DFT results

BaRh₃Zn₂ in P6/mmm | r²SCAN | intraband plasma frequency: 3.33 eV | √⟨v_F²⟩: 3.33 ×10⁵ m/s | ρ·λ: 17.0 ×10⁻¹⁶ Ω m² | minimum plasma energy ħω_p: 3.32 eV | ħω_p (max): 3.34 eV | product of bulk resistivity and mean free path (ρ_0λ) along the optimal axis: 16.9 ×10⁻¹⁶ Ω m²